Formula; Space group; System; Functional; Remark; Ionization potential [eV]
W2Se3Te; Pmn21; sheet, 1 layer; HSE06@PBE; doubtful; 4.90